{"formula": "LiAgHgSiSe4", "sg": "Pc", "xc": "PBEsol", "formation energy [eV/atom]": -0.48}